Within optB88-vdW//rev-vdW-DF2, CH3 adsorbed on Si-terminated MnP-type RhSi(011) (axes b < a < c) precovered with 4.4 PF3 per nm² (1.58 nm² cell) (remark: the same calculation in rev-vdW-DF2 missed its lab check on clean surfaces) is found to have an adsorption energy E_ads (negative = bound) of -2.41 eV and a ΔΔE_ads vs. clean surface (positive = weaker binding) of 0.21 eV.
Within optB88-vdW//rev-vdW-DF2, O2 adsorbed on Ru(10-15) precovered with 1.8 (EtCp) per nm² (1.69 nm² cell) (remark: the same calculation in rev-vdW-DF2 missed its lab check on clean surfaces; an adsorbed state may be short-lived; it may split as it lands) is found to have an adsorption energy E_ads (negative = bound) of -2.30 eV.
Within HSE06-D3//r2SCAN+rVV10, BCl3 on GaN(0001) carrying F at a 3:4 ratio to the top Ga atoms (coverage 0.95 per nm², intact) (remark: not checked against measurements; the slab has an unscreened polarization field; a bond of the surface opens) is found to have an adsorption energy (negative if bound) of -1.94 eV.
Within r2SCAN+rVV10//rev-vdW-DF2, Al(C2H5)3 adsorbed on Al-terminated γ-TiAl(110) precovered with 3.7 N(CH3)2 per nm² (1.37 nm² cell) (remark: the same calculation in rev-vdW-DF2 missed its lab check on clean surfaces; it may split as it lands; the slab's lower magnetic state isn't used) is found to have an adsorption energy E_ads (negative = bound) of -0.68 eV.
AlH2(dmap) adsorbed on Al/Cu-terminated η2-CuAl(001) (axes b < c < a) (dmap: 1-dimethylamino-2-propoxide) was studied in rev-vdW-DF2 (remark: this method missed its lab check), where its adsorption energy E_ads (negative = bound) equals -2.67 eV and its E_form (ref. Al(s), CH4(g), H2O(g), NH3(g), H2(g)) equals 1.06 eV.
SiH4 adsorbed on Rh(111) precovered with 11.9 F per nm² (1.01 nm² cell) was studied in RPBE//rev-vdW-DF2 (remark: the same calculation in rev-vdW-DF2 missed its lab check on clean surfaces; it may split as it lands), where its adsorption energy E_ads (negative = bound) equals -0.06 eV.
Within ωB97M-V//r2SCAN+rVV10, HBr on the bare Ge(111) (2×2) adatom–rest-atom surface (coverage 0.60 per nm², intact) (remark: the same calculation in r2SCAN+rVV10 missed its lab check; at best metastable, as a reacted form is lower in r2SCAN+rVV10) is found to have an adsorption energy (negative if bound) of -0.26 eV.
Within optB88-vdW//rev-vdW-DF2, HCl adsorbed on Al/Rh-terminated RhAl(110) precovered with 6.9 Cl per nm² (1.01 nm² cell) (remark: the same calculation in rev-vdW-DF2 missed its lab check on clean surfaces; an adsorbed state may be short-lived) is found to have an adsorption energy E_ads (negative = bound) of -0.41 eV.
H2O adsorbed on Si-terminated NiSi2(111) precovered with 15.6 Si per nm² (1.15 nm² cell) was studied in rev-vdW-DF2 (remark: this method missed its lab check on clean surfaces), where its adsorption energy E_ads (negative = bound) equals -0.18 eV.
Within RPBE//rev-vdW-DF2, atomic Cl adsorbed on Si-terminated tetragonal WSi2(112) precovered with 12.1 Si per nm² (1.24 nm² cell) (remark: the same calculation in rev-vdW-DF2 missed its lab check on clean surfaces; the surface itself rearranges) is found to have an adsorption energy E_ads (negative = bound) of -2.93 eV and a ΔΔE_ads vs. clean surface (positive = weaker binding) of 0.56 eV.
HfI4 adsorbate on Si(111) with a complete Si–H termination layer (coverage 0.87 per nm², intact) was studied in ωB97M-V//r2SCAN+rVV10 (remark: not checked against measurements), where its adsorption energy (negative if bound) equals -0.55 eV.
Within optB88-vdW//rev-vdW-DF2, C6H8 (1,3-cyclohexadiene) adsorbed on Mo(110) precovered by 1.8 CH2CHCHCH2 per nm² (1.12 nm² cell, chd: 1,3-cyclohexadiene) (remark: the same calculation in rev-vdW-DF2 missed its lab check on clean surfaces; the layer has a lower arrangement that the search missed) is found to have an adsorption energy E_ads (negative = bound) of -2.29 eV and a ΔΔE_ads vs. clean surface (positive = weaker binding) of 0.16 eV.
Within r2SCAN+rVV10, W(CO)6 on the hydroxylated (001) facet of monoclinic-phase HfO2 bearing 7.6 bridging OH nm⁻² (coverage 0.95 per nm², intact) (remark: not checked against measurements) is found to have an adsorption energy (negative if bound) of -0.76 eV.
Ir(CH2CHCH2)(CO)3 on O-precovered Ir(111) (7.4 O/nm²) (1.61 nm² cell) was studied in rev-vdW-DF2 (remark: this method missed its lab check on clean surfaces; a ligand is bound by another atom than usual; an adsorbed state may be short-lived), where its adsorption energy E_ads (negative = bound) equals -2.58 eV.
SiHCl3 adsorbed on fluorinated bixbyite In2O3(111), with 3.4 bridging F per nm² (coverage 0.56 per nm², intact) was studied in ωB97M-V//r2SCAN+rVV10 (remark: not checked against measurements; at best metastable, as a reacted form is lower in r2SCAN+rVV10), where its adsorption energy (negative if bound) equals -1.00 eV.
Al(C2H5)Br2 adsorbed on Al-terminated D023-ZrAl3(110) was studied in RPBE//rev-vdW-DF2 (remark: the same calculation in rev-vdW-DF2 missed its lab check), where its adsorption energy E_ads (negative = bound) equals -1.09 eV and its formation energy relative to Al(s), HBr(g), CH4(g) and H2(g) equals -1.59 eV.